Computed values

Within r2SCAN+rVV10//rev-vdW-DF2, CH₂CHC(O)CHC adsorbed on the Ru(0001) surface (remark: the same calculation in rev-vdW-DF2 missed its lab check) is found to have an energy of formation from CH₄(g), H₂O(g) and H₂(g) of 4.45 eV.